We ran RPBE ΔSCF on r²SCAN+rVV10 geometries on a surface Ti atom (bonded to 5 N, and to I of the adsorbate; 0.1 Å below the adsorbate-free surface's top heavy atom; one of 4 alike) beside intact adsorbed HfI4 on bare, unpassivated (100) TiN (θ = 0.86 nm⁻²) (remark: its lab check passed, but had no case like this; its calibration, in a metal, may not carry over) and found that its binding energy of the Ti 2p3/2 photoemission line (zero at the Fermi level, calibrated using one measured line) is 454.76 eV.

When a surface Ti atom (bonded to 8 Si, and to C of the adsorbate; 0.1 Å above the adsorbate-free surface's top heavy atom) beside intact adsorbed HfCp(NMe2)3 on pristine C54 TiSi$_{2}$(001) (θ = 0.64 nm⁻²) is calculated with r²SCAN ΔSCF on r²SCAN+rVV10 geometries (remark: its lab check passed, but had no case like this; the thin slab distorts; the surface is metastable, as it has a lower form; partly dissociated, with a bond stretched by over 18%; its calibration, in a metal, may not carry over), the binding energy of the Ti 2p3/2 photoemission line (zero at the Fermi level, calibrated using one measured line) is 453.98 eV.

When a Ti atom (bonded to 6 N at 2.08 to 2.14 Å; 4.4 Å into the electrode from the electrode's outer plane) in a stack of (010)-oriented monoclinic HfO$_{2}$ between two (001)-oriented TiN electrodes with O added at an areal density of 7.5 nm⁻² is calculated with LAK ΔSCF on r²SCAN geometries (remark: atoms' shifts narrowly missed their lab check; one small model of the interface), the titanium 2p3/2 photoelectron binding energy E$_{b}$ below the Fermi level, calibrated to one experimental reference line is 455.03 eV and the ΔE$_{B}$(Ti 2p) relative to the mean line inside the electrode is 0.01 eV.